{"compound": "alpha-VAgO₃", "space_group": "C2/c", "system": "(0 0 1) facet, thickness t = 10.6 Å", "method": "LDA+U", "IP [eV]": 7.08}
{"compound": "AuVTi₂", "space_group": "P4/mmm", "system": "point defect Ni_Au, sublattice concentration 1/8", "method": "HSE06", "density of states within about 0.4 eV of the Fermi energy [states/eV per atom]": 0.803}
{"compound": "PbSnSi₈Ge₈C₂", "space_group": "P1", "method": "GFN1-xTB (tight binding)", "V/N [Å³ per atom]": 21.0}
{"compound": "Ru₂LaSiAs", "space_group": "I4mm", "system": "(1 0 0) facet, thickness t = 6.3 Å", "method": "r2SCAN", "density of states within about 0.2 eV of the Fermi energy [states/eV per atom]": 0.742}
{"compound": "FePd2Ni5", "space_group": "Pbam", "method": "HSE06", "largest local spin magnetic moment μ_spin [Bohr magnetons]": 3.555}
{"compound": "Pd₄Te", "space_group": "Fdd2", "system": "(0 1 0) facet, thickness t = 9.9 Å", "method": "r2SCAN", "remark": "doubtful: it includes the strain energy of another functional's geometry", "surface energy [J m-2]": 1.14}
{"compound": "Hg₂SiS₄", "space_group": "I4̄", "system": "point defect Bi_Hg (site 2 of 2), sublattice concentration 1/10", "method": "r2SCAN", "substitutional energy [eV]": 1.48}
{"compound": "Nb2Ru", "space_group": "P-3m1", "system": "(10-10) surface, 3.9 Å film", "method": "MS1", "density of states within about 0.2 eV of the Fermi energy [states/eV per atom]": 1.245}
{"compound": "Ti2Al3", "space_group": "I4/mmm", "system": "(100) surface, 8.3 Å film", "method": "EAM (force field)", "surface energy [J m-2]": 1.24}
{"compound": "Pt₂SSe₂Te", "space_group": "P2₁", "system": "2D sheet, 4 ML", "method": "HSE12+SOC", "computed direct band gap [eV]": 1.274}
{"compound": "Ru2Rh2Co5Pt", "space_group": "C2/m", "method": "PBEsol", "average nearest-neighbor distance around Rh (CN = 12) [Å]": 2.590}
{"compound": "InSb-IV", "space_group": "Cmcm", "system": "(110) surface, 13.0 Å film", "method": "LDA", "remark": "doubtful", "density of states within about 0.2 eV of the Fermi energy [states/eV per atom]": 0.501}
{"compound": "pilsenite (Bi4Te3)", "space_group": "R-3m", "system": "Pb substituting for Bi (6-fold site), 1 in 16", "method": "MS0", "remark": "doubtful: it includes the strain energy of another functional's geometry", "substitutional energy [eV]": -0.31}
{"compound": "ordered Hg₀.₅Zn₀.₅Te", "space_group": "Pna2₁", "system": "(1 0 0) facet, thickness t = 3.8 Å", "method": "HSE06", "conduction band minimum below the vacuum level [eV]": 3.49}
{"compound": "MoW₂Ta₂S₁₀", "system": "point defect V_S (q = 0) (next to 1 Ta and 2 W) in a sheet, 30-atom host supercell, chemical potentials taken from the elemental phases", "method": "PBEsol", "defect formation energy [eV]": 3.21}
{"compound": "A15 IrNb₃", "system": "point defect Co_Ir, sublattice concentration 1/8", "method": "PBEsol", "density of states within about 0.4 eV of the Fermi energy [states/eV per atom]": 0.802}